DFT results

At the ωB97X-D3(BJ) level, the transition state of the gas-phase protolysis Ru(EtCp)2 + HI → Ru(EtCp)I + EtCpH (singlet path; EtCpH: 1-ethylcyclopentadiene) shows a H-C distance (forming bond) of 1.14 Å and a H-C Mayer bond order (forming bond) of 0.79.

According to ωB97M-V//ωB97X-D3(BJ), the gas-phase protolysis Ir(Me-amd)(CO)2 + N2H4 → Ir(NH2NH)(CO)2 + HMe-amd (HMe-amd: N,N'-dimethylacetamidine, Me-amd: N,N'-dimethylacetamidinate) (remark: this method missed its lab check on activation energies; the saddle lies below the separated products) has an activation enthalpy at 298 K (from separated reactants, singlet path) of -17.5 kJ/mol.

According to a collision-limit estimate on r²SCAN-D4//PBE0-D3(BJ), the gas-phase reaction NbO(NH2)3 → NbO(NH2)2 + NH2 (remark: not checked against measurements) has a log10 of an upper bound on the high-pressure rate constant in s⁻¹ (200 °C) of -23.9, a log10 of an upper bound on the high-pressure rate constant in s⁻¹ (300 °C) of -16.7 and a log10 of an upper bound on the high-pressure rate constant in s⁻¹ (400 °C) of -11.6.

At the LAK on r²SCAN geometries level, an O atom (bonded to 1 Ga and 2 Zn; 3.84 Å from the defect) at interstitial H (charge -1; as a hydroxyl; nearest metals Zn at 2.5 Å, Ga at 2.5 Å, In at 2.6 Å, In at 2.7 Å and Zn at 3.0 Å) in amorphous InGaZnO4 of low density (5.24 g/cm³) (remark: such values missed their lab check; a learned potential made the glass; metals trap two of the electrons, and in HSE06 such forms are almost never as stable as charge +1; includes a lasting rearrangement of the glass) shows a quadrupole coupling C_Q of ¹⁷O of 4.47 MHz.

At the r²SCAN+rVV10 level, a coherently strained Rh film on clean W-terminated WC(0001) (2 monolayers) shows a work function of 4.88 eV, a shortest distance from the first layer to substrate W of 2.66 Å, a Bader charge per atom of the first layer of -0.32 e, a magnitude of the top layer's Hirshfeld spin moment per atom of 1.28 μB and a top layer's d-band centre relative to the Fermi level of -1.55 eV.

At the a mean-field microkinetic model on rev-vdW-DF2 (worse than guessing on published processes) level, NiAl grown by thermal ALD on Al/Ni-terminated NiAl(110) with sequential pulses of Ni(Me-AMD)2, Al(CH₃)₃ and finally H₂ (doses: 10 Pa for 2 s then 100 Pa for 10 s then 100 Pa for 10 s, with 5 s purges, Me-amd: N,N'-dimethylacetamidinate) (remark: this model missed its lab check; growth from the precursor alone may be false; the precursor already loosens a ligand as it lands; the model has no sink for the precursor's carbon, so any that stays limits growth; self-limited growth, off the film's composition, with solid C favoured) shows a net Al growth per cycle (100 °C) of 0.00 atoms/nm² and a net Ni growth per cycle (100 °C) of 4.6 atoms/nm².

At the r²SCAN+rVV10 level, an inhibitor layer of bis(dimethylamino)dimethylsilane (bound by SiMe2(NMe2)2 + H* → SiC4H12N* + C2H7N) on TiN(111) capped by 1 ML O in the next-layer N positions, with one in three O bearing H (simulation cell cross-section 1.62 nm²) (remark: this method missed its lab check on layers' densities and losses; sensitive to the site; some protons have moved; this layer may not form) shows a saturation coverage (until sites run out or further molecules gain over 1.3 eV less than the first) of 1.8 molecules per nm².

According to RPBE//PBE0-D3(BJ), the gas-phase reaction CH3CH(CH3)NCCHNC(CH3)CH3 → CH3C(CH3)NCHCN + CH3CHCH3 (remark: not checked against measurements) has a reaction enthalpy at 298 K of 146.8 kJ/mol.